Calculated properties

Crystal  Space group  System  Theory  Remark  Formation enthalpy [eV atom⁻¹]  lab value
monoclinic Nb3Cr2N5  #12  -  MACE-MPA-0 (machine-learned potential)  -  -0.72  -
triclinic Ca2MgH4Bi2O10  #2  -  MACE-MPA-0 (machine-learned potential)  -  -1.71  -
MoSTe  -  nanosheet  PET-OMat-S (machine-learned potential)  -  -0.53  -
PbCd5S2Se4  Cm  -  DFT (r2SCAN)  -  -0.69  -
tetragonal CdZn4Se5  #119  -  DFT-PBEsol  -  -0.64  -
InGa2P3  P3m1  -  DFT-PBEsol  -  -0.30  -
orthorhombic PdSeS  #29  -  LAK  doubtful: it includes the strain energy of another functional's geometry  -0.33  -
orthorhombic SnPbZr2O6  #25  -  MACE-MPA-0 (machine-learned potential)  -  -2.57  -
CsCl-type lithium chloride  -  -  PET-OMAD-S (machine-learned potential)  doubtful: it includes the strain energy of another functional's geometry  -1.60  LiCl (phase not stated): formation enthalpy -97.6 kcal/mol (from solid metal and gaseous halogen)
orthorhombic Ti3TaSi8  #21  -  PET-OMat-S (machine-learned potential)  -  -0.54  -
rhombohedral Al6As  #166  -  r2SCAN+SOC  doubtful: it includes the strain energy of another functional's geometry  0.13  -
Cu6SeS5  P3m1  -  DFT-PBEsol  -  -0.22  -
orthorhombic Fe3Co2Pd  #65  -  MACE-MPA-0 (machine-learned potential)  doubtful: it relaxed to a cell whose proportions differ from the given one's by over 8%  0.01  -
orthorhombic La2YTaO7  #65  -  RPBE  doubtful: it includes the strain energy of another functional's geometry  -3.20  -
tetragonal Al5P3As2  #119  -  DFT-PBEsol  doubtful: it includes the strain energy of another functional's geometry  -0.51  -
orthorhombic WOsFeB2  #58  -  DFT-PBE  -  -0.28  -
cubic BaSnZrTiO6  #216  -  DFT-PBEsol  -  -2.81  -
rhombohedral ReNiPt4Ga2  #166  -  DFT-PBEsol  -  -0.09  -
GaAlN2  P3m1  P3m1 order with 17% unlike pairs  DFT (r2SCAN)  doubtful: it includes the strain energy of another functional's geometry  -1.10  -
zinc-blende lithium bromide  -  -  vdW-DF2  -  -1.94  LiBr (Fm-3m): formation enthalpy -350.9 kJ/mol, or -1.818 eV/atom (298 K)
rhombohedral Na4LiF5  #166  -  DFT-PBEsol  -  -2.74  -
orthorhombic Hf2RhGa  #47  -  DFT-PBE  doubtful: it includes the strain energy of another functional's geometry  -0.55  -
cubic Cs2FBr  #225  -  DFT (r2SCAN)  -  -2.33  -
PtVGeSi  Pm  -  PET-OMat-S (machine-learned potential)  -  -0.38  -
fluorite-type Al2Cu  #225  relaxed from I4/mmm  DFT-PBEsol  -  -0.18  Al2Cu (I4/mcm): formation enthalpy -9.75 kcal/mol (298 K)
InScO3  P3m1  -  DFT-PBE  doubtful: it includes the strain energy of another functional's geometry  -2.33  -
rhombohedral PbSi4C5  #160  -  DFT-PBE  -  0.25  -
trigonal magnesium silicon nitride  #156  -  PET-OMat-S (machine-learned potential)  -  -0.88  -
HfWN2  P-6  -  TPSS  doubtful: it includes the strain energy of another functional's geometry  -1.04  -
Li2MgGa  P63/mmc  -  DFT-PBEsol  -  -0.16  -
monoclinic Zn4SSe2Te  #12  -  RPBE  doubtful: it includes the strain energy of another functional's geometry  -0.40  -
trigonal SrGaGeH  #156  -  DFT-PBEsol  doubtful: it includes the strain energy of another functional's geometry  -0.53  -